Computed values

vacant O site near the boundary between non-crystalline ZrO2 and non-crystalline Al2O3 (distance to interface 1 = 3.2 Å, in a-ZrO2, Zr coordination number 3) was studied in HISS (remark: one site in one model; the glass itself may hold the carrier; a lower structure may be missing; the same calculation in HSE06 missed its lab check), where its +2/0 CTL referenced to the VBM of amorphous ZrO2 equals 5.04 eV.